| Compound | Symmetry | System | Theory | Remark | Principal ¹¹B hyperfine coupling constant of smallest magnitude [MHz] | ¹¹B principal hyperfine component A2 (intermediate in magnitude) [MHz] | Principal ¹¹B hyperfine coupling constant with the largest absolute value [MHz] | Core-polarization contribution to the ¹¹B isotropic hyperfine coupling constant [MHz] |
|---|---|---|---|---|---|---|---|---|
| boron nitride (BN) | F-43m | N on the B site, charge -1, spin 1/2, about Cs symmetry, nucleus: B with 4 N at 1.51 to 1.59 Å, 1.51 Å from the atom with the most spin | HSE06 | in a test radical the isotropic part was over 25% off the all-electron value | -1.29 | -7.11 | -8.83 | 1.07 |